{"compound": "trigonal Bi2 Ge1 Sb2 Te7", "space_group": "P3m1", "system": "Ti(Sb) center (site 2 of 2), substitution level 1/6", "method": "rev-vdW-DF2", "ΔE_sub [eV]": -0.77}
{"compound": "L10 NiFe(1 1 0) surface", "system": "5.2 Å slab", "method": "DFT (PBEsol)", "N(E) within ~0.2 eV of EF [states/eV per atom]": 1.025, "spin polarization near the Fermi level [%]": -57.89, "largest local magnetic moment (spin contribution) [Bohr magnetons]": 2.913}
{"compound": "HfZrS4", "system": "Ta substituting for Hf in a sheet, 16.7% Ta", "method": "DFT (PBE)", "workfunction [eV]": 5.31}
{"compound": "wurtzite MgTe", "space_group": "P63mc", "system": "(10-10) surface, 16.0 Å film", "method": "DFT (PBE)", "avg. NN distance rNN [Å]": 2.775, "film thickness measured between the outermost atomic centers [Å]": 13.78, "minimum atomic pair distance r_min [Å]": 2.684}
{"compound": "orthorhombic Sc1 Si4 Zr3(1 0 0) surface", "space_group": "Imm2", "system": "7.6 Å slab", "method": "DFT (PBE)", "N(E) within ~0.2 eV of EF [states/eV per atom]": 0.681}
{"compound": "FeB4", "space_group": "Pnnm", "system": "(010) surface, 7.9 Å film", "method": "DFT (PBEsol)", "remark": "doubtful", "surface formation energy [J/m^2]": 3.92}
{"compound": "monoclinic ordered W0.5Mo0.5Si2(1 0 0) surface", "space_group": "C2/m", "system": "3.9 Å slab", "method": "optB88-vdW", "workfunction [eV]": 4.69}
{"compound": "NaLiC2", "space_group": "Imm2", "system": "Mg substituting for Li, 1 in 8", "method": "DFT (PBE)", "unit-cell edge length a [Å]": 3.983, "lattice constant b [Å]": 5.076, "c [Å]": 6.238, "average nearest-neighbor distance at the 2-coordinate dopant site [Å]": 2.225, "volumetric strain based on volume per atom [%]": 1.728}